Calculated properties

1. interstitial O at the coincidence interface of B20 CoSi(001) with two sheets of graphene, interfacial area of 0.77 nm² per solute, 4:15 surface-cell matching, rotated 15°, strains of 0.8% and -3% applied to the graphene: r2SCAN+rVV10 (remark: not checked against measurements; an idealized interface, with no sites tried inside the graphene; may not be fully relaxed; the host has moments that may be an artifact; the interface was relaxed in a higher electronic state) free-surface segregation energy from an interstitial site in bulk CoSi (negative if bound) (solute on the CoSi fracture surface) -4.07 eV
2. interstitial H at the coincidence interface of B20 CoSi(001) with TiN(001), one solute atom per 0.77 nm², matched at 4:9 surface cells, rotated by 0°, TiN strained by -2.4% and -2.4%: r2SCAN meta-GGA (remark: not checked against measurements; an idealized interface, with no sites tried inside the TiN; the host has moments that may be an artifact; the interface was relaxed in a higher electronic state) free-surface segregation energy from an interstitial site in bulk CoSi (negative if bound) (solute on the TiN fracture surface) -0.78 eV
3. interstitial C at the coincidence interface of B20 CoSi(001) with Ru(0001), one solute atom per 0.96 nm², matched at 5:15 surface cells, rotated by 11.6°, Ru strained by 2.5% and -1.4%: r2SCAN meta-GGA (remark: not checked against measurements; an idealized interface, with no sites tried inside the Ru; the host has moments that may be an artifact; the interface was relaxed in a higher electronic state; the conductor would break within itself first) free-surface segregation energy from an interstitial site in bulk CoSi (negative if bound) (solute on the CoSi fracture surface) -2.73 eV
4. interstitial C at the coincidence interface of B20 CoSi(001) with bcc Ta(110), one impurity atom per 1.15 nm², near-coincidence match of 6:15 surface cells, in-plane rotation 1°, misfit accommodated by straining the tantalum 2.7% and -3.2%: r2SCAN meta-GGA (remark: not checked against measurements; an idealized interface, with no sites tried inside the Ta; the host has moments that may be an artifact; the interface was relaxed in a higher electronic state; the conductor would break within itself first) free-surface segregation energy from an interstitial site in bulk CoSi (negative if bound) (solute on the Ta fracture surface) -5.96 eV
5. interstitial C at the coincidence interface of B20 CoSi(001) with O-terminated α-quartz SiO2(0001), solute coverage 1 atom per 1.54 nm², 8:7 coincidence cell, 0° rotation, SiO2 strained 2.9% and 1.8%: r2SCAN meta-GGA (remark: not checked against measurements; an idealized interface, with no sites tried inside the SiO2; the partner has distorted; may not be fully relaxed; the host has moments that may be an artifact; the interface was relaxed in a higher electronic state; the fracture surfaces are metastable; the conductor would break within itself first; the bare oxygen-rich face may have a lower form) free-surface segregation energy from an interstitial site in bulk CoSi (negative if bound) (solute on the CoSi fracture surface) -3.81 eV